Crystal & Case & Theory & Remark & Result \\
\hline
a shorted capacitor of polar (Pca21) Hf0.5Zr0.5O2 (001) between Ti-ended TiN(111) electrodes & 8 cation planes thick, ordered alloy, rock-salt TiN strained to fit the film, abrupt single-domain model, polarization counted from cubic fluorite, with 1/2 H added for each outermost cation at its top interface, polarized away from the top interface & TASK on r²SCAN+rVV10 geometries & not checked against measurements; the film became distorted at an interface; the reference film became distorted at an interface & ΔΦ$_{Bn}$ (top interface, vs. stoichiometric interface) 0.05 eV \\
indium monophosphide & tin-magnesium pair (Sn$_\text{In}$–Mg$_\text{In}$), charge 0, atom: Mg with 4 P at 2.50 to 2.55 Å, part of the defect & PBEsol ΔSCF on r²SCAN geometries & such values missed their lab check, which had only other elements; one k-point can split like atoms by about 0.3 eV; the frozen core may make Mg's shifts 10 to 20% too large & Mg 2p core-level binding energy shift relative to substitutional Mg on the In site in charge state -1 0.29 eV \\